Simulation summary

GaAlP2S8 (P222) / r2SCAN+D4 / formation energy from the elements: -0.57 eV/atom
BaZn₂(PO₄)₂ (P2₁/c) / r²SCAN / formation energy from the elements: -2.51 eV/atom
Re₃B₂ (P-3m1) / r2SCAN+rVV10 / formation energy from the elements: -0.19 eV/atom
CsCl-type CaHg / r²SCAN / formation energy from the elements: -0.60 eV/atom; vs measured: formation enthalpy = -114 kJ/mol (298 K, Knudsen effusion mass spectrometry)
bismuth vanadium tetraoxide (BiVO₄) (Cc), spin polarization neglected / r2SCAN+D3 / formation energy from the elements: -2.07 eV/atom
NaZnAs (P4/nmm) / r²SCAN / formation energy from the elements: -0.54 eV/atom
LuAgCd2Se4 (P3m1) / r2SCAN+rVV10 / formation energy from the elements: -1.01 eV/atom
RbK₂CoF₆ (R-3m) / r2SCAN+U / formation energy from the elements: -2.71 eV/atom
Li₂MgH₄ (Cmmm) / r²SCAN / formation energy from the elements: -0.34 eV/atom
Tl4SnSe3 (I4cm) / r2SCAN+rVV10 / formation energy from the elements: -0.43 eV/atom
Mg₂Ir₃Ge (P-3m1) / r²SCAN / formation energy from the elements: -0.44 eV/atom
ZnBe4S5 (P21) / HSE06 / formation energy from the elements: -1.13 eV/atom